Simulation summary

Q: What does DFT-PBE give for Rb4PdPtC4 [C2/m] (remark: doubtful)?
A: The hole effective mass mh* harmonically averaged over directions is 0.623 m₀.

Task: estimate the DFT-PBE result for Ge2Hf3SiN8 [Pm] (remark: doubtful).
Answer: hole effective mass mh* harmonically averaged over directions 1.476 m₀

Task: estimate the rev-vdW-DF2 result for a two-dimensional crystal of 2H-MoTe2 (number of layers: 2) (remark: doubtful).
Answer: hole effective mass mh* harmonically averaged over directions 8.486 m₀

Task: estimate the DFT-PBE result for a sheet of Mo4Se3STe4 (remark: doubtful).
Answer: hole effective mass mh* harmonically averaged over directions 6.914 m₀

Task: estimate the r2SCAN+D3(BJ)-ATM result for orthorhombic ordered MgZnSn0.5Si0.5O4 [Imm2] (remark: doubtful).
Answer: hole effective mass mh* harmonically averaged over directions 1.391 m₀

Q: What does DFT-PBE give for LiAgBa2F6 [Fm-3m] (remark: doubtful)?
A: The hole effective mass mh* harmonically averaged over directions is 3.340 m₀.

Q: What does vdW-DF give for HfSnS4 [Imma]?
A: The hole effective mass mh* harmonically averaged over directions is 0.358 m₀.

Task: estimate the r2SCAN+rVV10 result for a two-dimensional crystal of monoclinic ordered MoS0.25Se1.75 [Cm] (1L).
Answer: hole effective mass mh* harmonically averaged over directions 0.598 m₀

Task: estimate the DFT-PBE result for CsKMnH6 [F-43m] (remark: doubtful).
Answer: hole effective mass mh* harmonically averaged over directions 1.951 m₀

Task: estimate the DFT-PBEsol result for trigonal In3AlGa2N6 [P31m].
Answer: hole effective mass mh* harmonically averaged over directions 0.251 m₀, Voigt–Reuss–Hill shear modulus 72.51 GPa, E_VRH 188.5 GPa, maximum zone-centre phonon frequency ω_max of the modelled cell 691.6 1/cm and ΔE_mix vs. P3m1 InGaN2 and P3m1 InAlN2 -0.703 meV/atom

Q: What does DFT-PBEsol give for calcite-type CdCO3?
A: The hole effective mass mh* harmonically averaged over directions is 1.642 m₀.

Task: estimate the PBE+D3(BJ) result for monoclinic Sn2ZnO3 [P2_1/m] (remark: doubtful).
Answer: hole effective mass mh* harmonically averaged over directions 1.720 m₀